DFT results

HISS run on an O vacancy with added 2 H near the interface of amorphous Al2O3 on amorphous InGa3Zn2O8, 0.3 Å into the amorphous InGa3Zn2O8 from interface 1 (remark: one site in one model; one charge is only metastable; the same calculation in HSE06 missed its lab check) finished: Et − Ev (+2/+1), a-InGa3Zn2O8 = 6.04 eV
r2SCAN+rVV10 run on AsH3 adsorbed on bare cubic TaN(100), distorted, coverage 0.65 per nm², intact (remark: the thin slab distorts; the surface is metastable, as it has a lower form; at best metastable, as a reacted form is lower in r2SCAN+rVV10) finished: adsorbate net charge from Bader analysis = 0.04 e, adsorption-induced work function change = -0.33 eV
DFT (r2SCAN) run on vacant O site near the boundary between non-crystalline HfO2 and non-crystalline InGaZn4O7, 0.2 Å from interface 1 in a-HfO2, coordinated by 2 Hf and 1 Zn (remark: one site in one model; shallow levels aren't counted; the defect moves or rebonds away from this site; a lower structure may be missing) finished: equilibrium charge state over the entire bandgap of amorphous InGaZn4O7 = 2 e
hybrid DFT (HSE06) run on Pd3P (space group Pnma), r2SCAN structure, axes c < a < b finished: (ρ₀λ)_a, constant mean free path = 16.0 ×10⁻¹⁶ Ω m², ρ₀λ product along b (constant mean free path approximation) = 19.6 ×10⁻¹⁶ Ω m², ρλ along the c axis at constant λ = 17.3 ×10⁻¹⁶ Ω m², resistivity × mean free path (constant MFP, based on direction-averaged conductivity) = 17.5 ×10⁻¹⁶ Ω m²
RPBE//r2SCAN+rVV10 run on (01-12) InF3, reaction In* + 3 F* + 2 Hacac(g) → In vacancy + InF(acac)2(g) + 2 HF(g) at a top In atom (originally bonded to 6 F), in-plane supercell area: 1.17 nm2 (remark: r2SCAN+rVV10 missed its lab check on which materials etch) finished: energy change of the overall reaction per etched atom = 2.65 eV
PBEsol on rescaled r2SCAN geometries run on cubic Cu (space group Fm-3m), cleavage fracture on a (111) plane decorated with Ru_Cu substitutional defects, Ru coverage 4.52 atoms nm⁻² or 1 per 4 primitive 1×1 cells, no net cell charge, cleavage through a 2.06 Å interlayer gap (remark: not checked against measurements; may be of another magnetic state) finished: energy per unit cross-sectional area to cleave into two relaxed surfaces = 3.56 J m⁻²
ωB97M-V//ωB97X-D3(BJ) run on reaction SiH2(OH)2(g) + e⁻ → SiH2(OH)⁻(g) + OH(g) (remark: not checked against measurements) finished: thermodynamic threshold energy at 0 K = 4.38 eV
HSE06 on r2SCAN geometries run on amorphous InGaZnO4 with a low mass density of 4.75 g cm⁻³, O atom (bonded to 2 Ga and 2 Zn; to 1 In, 2 Ga and 1 Zn without the defect; 3.28 Å from the defect) at interstitial H (charge -1; as H on metal; nearest metals In at 1.8 Å, Ga at 2.7 Å, Zn at 2.8 Å, Ga at 3.1 Å and In at 3.3 Å) (remark: such values missed their lab check; a learned potential made the glass; usually not the lowest form at this charge; the sign means little, as η is near 1) finished: C_Q(¹⁷O) = 3.25 MHz
PBEsol + Boltzmann transport with a constant relaxation time run on D022 TaGa3, at the r2SCAN equilibrium geometry (remark: the same calculation in r2SCAN missed its lab check on Hall coefficients for a constant mean free path; the mean Hall coefficient's sign depends on the scattering that is assumed) finished: 295 K ordinary Hall coeff. (low field, B along a, − for electrons, + for holes) = -22.1 ×10⁻¹⁰ m³/C, normal Hall coefficient at 295 K in a weak magnetic field parallel to c (negative for n-type conduction) = 14.3 ×10⁻¹⁰ m³/C, directional mean of the ordinary Hall coefficient for ωcτ ≪ 1 at 295 K (RH < 0 for electrons) = -9.95 ×10⁻¹⁰ m³/C
PBEsol ΔSCF on r2SCAN+rVV10 geometries run on bare (001) surface of C54-TiSi2, F atom (in C4F5; bonded to C; F-C 1.33 Å) of reacted octafluorocyclobutane (split into F (on Ti), C4F5 (on Ti) and 2 × F (on Si and Ti)), coverage = 0.64/nm2 (remark: not checked against measurements; the thin slab distorts; the surface is metastable, as it has a lower form; other products may be lower) finished: chemical shift of the fluorine 1s binding energy relative to fluorine bonded to carbon in C4F8 vapour, corrected by adding the work function of the adsorbate-free surface = -3.77 eV
PBE0-D3(BJ)/SMD//B3LYP-D4 run on wet-etch step in which H3PO4 in water breaks the Si-O bond of the SiO2 cluster model SiF3-OSiH3, associative attack at 1 molar etchant, with 3 more water molecules included explicitly (remark: this method missed its lab check; the change with temperature is unreliable) finished: log10(k_Eyring/s⁻¹) per bond at 80 °C with 1 mol/L etchant = 3.4, log10(k_Eyring/s⁻¹) per bond at 160 °C with 1 mol/L etchant = 3.1
r2SCAN on HSE06 geometries run on C (space group Fd-3m), O on C's site next to a vacancy of C, charge -1, spin 3/2, about Cs symmetry, nucleus: O with 2 C at 1.42 Å, part of the defect, 2.05 Å from the atom with the most spin (remark: the ground state is unsure; in a test radical the isotropic part was over 25% off the all-electron value) finished: ¹⁷O isotropic hyperfine coupling constant = -53.9 MHz, A_dip(¹⁷O) (A∥ = A_iso + 2A_dip) = -6.47 MHz
HSE06 ΔSCF on r2SCAN+rVV10 geometries run on bare α-Al2O3(0001), surface Al atom (bonded to H and 3 O; 0.6 Å above the adsorbate-free surface's top heavy atom; one of 2 alike) beside reacted SiH2 (split into Si (on O) and 2 × H (on Al)), coverage 0.73 per nm² (remark: its lab check passed, but had no case like this; other products may be lower) finished: ΔBE(Al 2p3/2) vs. the substrate peak = -0.86 eV
r2SCAN+rVV10 run on clean Ru(0001) surface, dichlorobis(cyclopentadienyl)hafnium adsorbed on a full inhibitor layer of (dimethylamino)trimethylsilane (bound by SiMe3(NMe2) → SiC5H14N* + ½ H2; 1.9 per nm²), less one molecule per cell,, 1.57 nm² periodic slab model (remark: not checked against measurements) finished: adsorption energy for molecular (undissociated) adsorption, negative if favorable = -1.86 eV
ωB97M-V//PBE0-D3(BJ) run on gas-phase reaction IrF3 + NH3 → IrF2(NH2) + HF (remark: not checked against measurements; a ground state's spin is unsure) finished: reaction enthalpy at 298 K = -67.3 kJ mol⁻¹, Gibbs free energy of reaction at 298 K and 1 bar = -59 kJ mol⁻¹, Gibbs free energy of reaction at 500 K and 1 bar = -54 kJ mol⁻¹, Gibbs free energy of reaction at 700 K and 1 bar = -50 kJ mol⁻¹
scalar-relativistic r2SCAN run on isolated neutral P–La diatomic system, lowest-energy spin-unrestricted solution found finished: S² expectation value at an internuclear distance of 2 Å = 0.00, S² expectation value at an internuclear distance of 2.2 Å = 0.00
rev-vdW-DF2 run on CH2CH(O)CHCH on the (111) surface of iridium finished: q_ads (Bader) = -0.68 e, adsorbate-induced work function change, one adsorbate per 1.03 nm² = -0.66 eV, highest unscaled harmonic adsorbate frequency ω_max = 2995 cm-1
DD-r2SCAN run on baddeleyite-type HfO2, complex of fluorine substituting for oxygen and a hydrogen interstitial defect, oxygen site having 3 hafnium neighbours, mean distance 2.08 Å, excess of spin-up over spin-down worth 1 μB at charge +1 and 0 μB at charge 0, charge +1 relaxed to a metastable form (remark: one charge is never the lowest (negative U); such values missed their lab check) finished: vertical emission energy for radiative electron capture at charge state +1 = 1.55 eV, E_abs for electron photoemission to the conduction band from q = 0 (vertical) = 5.67 eV
r2SCAN on r2SCAN+rVV10 geometries run on amorphous SiO2 (OH/Si = 1/6, modeled as Si36O75H6), reaction Si-OH + HF → Si-F + H2O of one molecule with one Si-OH bond, attack at Si with 4 O nearest neighbors, breaking a typical 1.61 Å bond to O, which has 1 H and 1 Si as neighbors and a bond angle of 119° (remark: not checked against measurements; the glass is a bond-switching model) finished: initial-state energy (molecule next to the bond) referenced to the free gas and the bare glass = -0.31 eV
rev-vdW-DF2//r2SCAN+rVV10 run on a-Si3N4 with 4.3 NH2/nm² and 4.3 NH/nm², reaction NH2* + Hthd → thd* + NH3 (Hthd = 2,2,6,6-tetramethyl-3,5-heptanedione (enol)), 2.33 nm² periodic slab model (remark: not checked against measurements; its edge-sharing tetrahedra may be unusually reactive; one patch of a glass that a learned potential made; the slab has a lower form) finished: reaction energy including product desorption, relative to the separated reactants = -0.34 eV
PBEsol + Landauer transport run on S substituting for Sc at the Σ11 (113)[1-10] symmetric tilt grain boundary in L12 Al3Sc, solute coverage of 0.9 nm⁻² (remark: the same calculation in r2SCAN missed its lab check on pure metals' clean boundaries; may not be converged) finished: segregation-induced change in GB specific resistance = 0.090 fΩ m², area-normalized resistance = 1.80 fΩ m², ⟨R⟩, average electron reflection probability = 50.8 %, Landauer conductance per unit cross-sectional area = 0.2824 ×10¹⁵ S/m²
DFT (r2SCAN) run on RuAl (space group Pm-3m), off-center O on Al's site (remark: not checked against measurements; it's magnetic in only some functionals) finished: E_f − E_f,min for O sites, Ru-rich limit bounded by zero native defect formation energy = 1.76 eV, E_f − E_f,min for O sites, Al-rich limit bounded by zero native defect formation energy = 2.71 eV, E_f − E_f,min for O sites at mid-range chemical potentials = 2.24 eV
PBE0-D3(BJ)//ωB97X-D3(BJ) run on gas-phase dissociative ionization e⁻ + AgCl(CNMe) → AgCl + CNMe⁺ + 2 e⁻, CNMe: methyl isocyanide (remark: not checked against measurements) finished: thermodynamic threshold energy at 0 K = 12.89 eV
PBE0-D3(BJ)/SMD//B3LYP-D4 with no outer waters and a literature proton hydration energy run on ionization equilibrium [TaCl2(OH)4]⁻ ⇌ H⁺ + [TaOCl2(OH)3]²⁻ in water (remark: the same calculation in ωB97M-V/SMD missed its lab check; the method's mean absolute error on like measurements is 4.1 log units) finished: acidity constant pK_a at 25 °C = 7.4